Task: estimate the harmonic transition-state theory on RPBE//rev-vdW-DF2 result for AlH3Br_ad → AlH2Br_ad + H_ad on Al-terminated γ-TiAl (110) (remark: a bond is so stretched that an adsorbate may be little more than its pieces).
Answer: log10(k_1/s⁻¹), forward step, T = 200 °C 11.5, log10(k_1/s⁻¹), forward step, T = 300 °C 11.8, log10(k_1/s⁻¹), forward step, T = 400 °C 12.0 and log10(k_rev/s⁻¹) at 300 °C, per site at unit coverages 10.0

Task: estimate the harmonic transition-state theory on rev-vdW-DF2 result for the surface reaction Ir(CH2CHCH2)(ads) + H(ads) → Ir(ads) + CH3CHCH2(ads) on Si-terminated IrSi(011) (b < a < c setting) (remark: this method missed its lab check on barriers; the saddle is only one stage's, and another may be higher; the barrier may be far too high, as the path may not begin at the reactant's lowest pose; DFT didn't follow the whole path).
Answer: log10(k_f/s⁻¹) at 200 °C, per site at unit coverages -6.5, log10(k_f/s⁻¹) at 300 °C, per site at unit coverages -3.0, log10(k_f/s⁻¹) at 400 °C, per site at unit coverages -0.6 and log10(k_rev/s⁻¹) at 300 °C, per site at unit coverages 6.2

Q: What does harmonic transition-state theory on rev-vdW-DF2 give for the reaction step Ta(NH)Cl2(ad) → Ta(HCl)NCl(ad) over ε-TaN(10-11) with nitrogen termination (remark: this method missed its lab check on barriers; only an estimate, as no saddle converged; further bonds break past the saddle)?
A: The log10(k_1/s⁻¹), forward step, T = 200 °C is -12.8, the log10(k_1/s⁻¹), forward step, T = 300 °C is -8.1, the log10(k_1/s⁻¹), forward step, T = 400 °C is -4.9 and the lg(k_rev/s⁻¹) at 300 °C is 10.7.

Q: What does harmonic transition-state theory on optB88-vdW//rev-vdW-DF2 give for the reaction Ru(OH)* + H* → Ru* + H2O* on Ru(10-11) (remark: the same calculation in rev-vdW-DF2 missed its lab check on barriers; the saddle is only one stage's, and another may be higher; DFT didn't follow the whole path)?
A: The log10(k_f/s⁻¹) at 200 °C, per site at unit coverages is -2.1, the log10(k_f/s⁻¹) at 300 °C, per site at unit coverages is 0.5, the log10(k_f/s⁻¹) at 400 °C, per site at unit coverages is 2.3 and the log10(k_rev/s⁻¹) at 300 °C, per site at unit coverages is 9.7.